Calculated properties

[r²SCAN] monoclinic Na2Li2MgZnTe4 [Cm]: atomic volume = 27.2 Å³/atom
[optPBE-vdW] infinite-layer YNiO2 [P4/mmm] (remark: doubtful): largest single-site spin moment (m_max) = 0.169 Bohr magnetons
[optB86b-vdW] tetragonal Nb2Co3Al [P4/mmm], +1.5% (110) biaxial strain: computed electronic band gap = 0.00 eV
[LDA] tetragonal TaMnCo2 [P4/mmm], moments aligned in the same direction: magnetic moment per atom = 0.40 μB per atom